First-principles data

Ba3 Cu3 Ge2 Si1 (space group R32) was studied in DFT-PBE, where its atomic volume equals 26.1 A^3/atom.